Computed values

gas-phase dissociative electron attachment e⁻ + InEt2 → InEt⁻ + C2H5; ωB97M-V//ωB97X-D3(BJ) (remark: not checked against measurements); thermochemical threshold energy at 0 K: 0.76 eV
gas-phase ion-pair formation e⁻ + InCl2(StBu) → InCl2⁻ + StBu⁺ (rearranged) + e⁻; PBE0-D3(BJ)//ωB97X-D3(BJ) (remark: not checked against measurements); thermochemical threshold energy at 0 K: 5.93 eV
gas-phase dissociative ionization e⁻ + Ge(OMe)4 → Ge(OMe)3⁺ + OCH3 + 2 e⁻; B2GP-PLYP-D3(BJ)//ωB97X-D3(BJ) (remark: not checked against measurements); thermochemical threshold energy at 0 K: 10.89 eV
gas-phase ion-pair formation e⁻ + Ru(EtCp)Me(CO) → RuMe(CO)⁺ + EtCp⁻ + e⁻; ωB97M-V//ωB97X-D3(BJ) (remark: not checked against measurements); thermochemical threshold energy at 0 K: 9.56 eV